Formula; Case; Method; Remark; Work function [eV]
Hf3VSe8; sheet; r²SCAN; doubtful; 5.4
YH (yttrium monohydride); free-standing 2D crystal; r²SCAN; -; 3.8
VSnSe₄; free-standing 2D crystal; HSE; doubtful: this k-mesh is coarse for a metal; 5.6
MoTe2; sheet, +1.5% uniaxial strain in its plane, at right angles to a shortest lattice vector; GGA-PBE; -; 4.5
NbMoS₄; free-standing 2D crystal, +2% equibiaxial in-plane strain; GGA-PBE; -; 6.1
VHfS2Se2; sheet; HSE; doubtful: this k-mesh is coarse for a metal; 6.0
TaS₂ (tantalum(IV) sulfide); free-standing 2D crystal, +0.75% equibiaxial in-plane strain; MS2; -; 6.1
SnGaSbTe₄; free-standing 2D crystal; HSE03; doubtful: the step to a band edge, which was taken from another method's bands, may not hold here; 5.0
CuTe (copper(II) telluride); free-standing 2D crystal; PBE+D3; -; 4.3
MoReS₄; free-standing 2D crystal; r²SCAN; -; 4.6
GeSb2S4; sheet; vdW-DF2; doubtful; 6.6
HfVSe₂Te₂; free-standing 2D crystal, at the lattice parameters of HfTaSe₂Te₂; rVV10; doubtful; 4.9
Pt2STe; sheet; HSE; doubtful; 5.0
SnSeTe; free-standing 2D crystal; GGA-PBE; -; 5.2
NbMoS₃Se; free-standing 2D crystal; GGA-PBEsol; doubtful; 5.9
NdLaI₄; free-standing 2D crystal; GGA-PBEsol; -; 3.8